First-principles data

HISS predicts that interstitial H near the interface of SiO2 on relaxed Si0.25Ge0.75(001) (Si0.25Ge0.75, 0.4 Å from interface 1, bonding to Si: 2 at charge +1, 1 at charge -1) (remark: one site in one model; a metastable level in HSE06; the same calculation in HSE06 missed its lab check) has a transition level above valence band of Si0.25Ge0.75 (+1/0) of 0.90 eV.